crystal; case; theory; remark; TS energy shift, covered minus clean surface, gas-referenced [eV]
reaction Ru(acac)3* → Ru(acac)2* + acac* on Ru(0001) precovered with 3.8 NH per nm²; 1.59 nm² cell, acac: acetylacetonate; RPBE//rev-vdW-DF2; "the barrier may be too high, as the path starts above the reactants' lowest state; DFT didn't follow the whole path; the clean surface's value is doubtful"; 1.45